Formula	Symmetry	Theory	Enthalpy of formation [eV atom⁻¹]
GeMg2Te4	Pnma, orthorhombic	r²SCAN+rVV10	-0.59
Bi22GeIn24Te	P-4m2, tetragonal	r²SCAN+rVV10	-0.05
GeMg10Te12	P3, trigonal	r2SCAN	-0.90
FHMgO	R-3m, rhombohedral	r²SCAN+rVV10	-2.61